According to r²SCAN, a Pt atom occupying a B lattice site (PtB) in boron nitride (BN) (F-43m) has a distance from the Pt atom to its nearest neighbour, N (charge +3) of 1.85 Å, a displacement of the Pt atom from the lattice site (charge +3) of 0.05 Å, a distance from the Pt atom to its nearest neighbour, N (charge +2) of 1.85 Å, a displacement of the Pt atom from the lattice site (charge +2) of 0.05 Å, a distance from the Pt atom to its nearest neighbour, N (charge 0) of 1.89 Å and a displacement of the Pt atom from the lattice site (charge 0) of 0.01 Å.